Simulation summary

When an adlayer of (CH3)3CN on Mo(110) (1.75 nm² cell) is calculated with rev-vdW-DF2 (remark: not checked against measurements; the surface itself rearranges; a forced packing, past saturation), the mean formation energy per adsorbate (4.6 per nm², against CH4(g), NH3(g) and H2(g)) is 1.90 eV and the mean formation energy per adsorbate (5.1 per nm², against CH4(g), NH3(g) and H2(g)) is 2.49 eV.
When H_Se in 2H-WSe₂ is calculated with DD-RSH-CAM (remark: this method missed its lab check on levels), the zero phonon line (hole capture at charge -1) is 1.03 eV, the relaxation energy (hole capture at charge -1) is 0.09 eV, the mean phonon energy (hole capture at charge -1) is 19 meV, the lower bound on the Huang Rhys factor (hole capture at charge -1) is 4.7, the classical barrier to nonradiative capture (hole capture at charge -1) is 2.44 eV and the emission peak if radiative (hole capture at charge -1) is 0.94 eV.
We ran PBE0-D3(BJ) on r2SCAN+rVV10 geometries on the reaction Al-O + H2 → Al-H + H-O of one molecule with one Al-O bond in amorphous Al₂O₃ network (for cleavage of one 1.83 Å bond chosen for its low transition- and final-state energies, with attack on Al bound to 5 O and the leaving O bridging 3 Al at 118° and 148° to the cleaved bond) (remark: not checked against measurements; a learned potential made the glass; other bonds change too; the search is unsure in glasses with a metal; includes a lasting rearrangement of the glass) and found that its energy of the molecule beside the bond before it reacts (relative to the free gas and the empty glass) is 0.16 eV.
When the gas-phase dissociative ionization e⁻ + MoOCl(NMe2) → MoOCl + NMe2⁺ + 2 e⁻ is calculated with CCSD(T)//ωB97X-D3(BJ) (remark: not checked against measurements; some of this molecule's thresholds have a large triples correction; a ground state's spin is unsure; the ion is taken intact, though it has a lower isomer), the thermochemical threshold energy at 0 K is 12.34 eV.